Calculated properties

HSE06 ΔSCF on r2SCAN geometries predicts that an O atom (neighbours Ga at 1.90 Å (which has 4 O), Ga at 1.95 Å (4 O), Zn at 2.09 Å (4 O), In at 2.27 Å (2 O); 2.98 Å from the defect) at an O vacancy holding one H (charge -1; as H on metal; the missing O was bonded to 2 In and 2 Zn; nearest metals Zn at 1.7 Å, Zn at 1.9 Å, In at 2.7 Å, In at 2.7 Å and Ga at 3.2 Å) in InGaZnO₄ (amorphous, quench rate = 270 K/ps) (remark: not checked against measurements; a learned potential made the glass; metals trap two of the electrons, and in HSE06 such forms are almost never as stable as charge +1; includes a lasting rearrangement of the glass; without the cell's charged background, about 0.2 eV higher per unit of positive charge) has a core-level O 1s binding-energy shift (relative to its element's mean in the defect-free film) of 0.81 eV.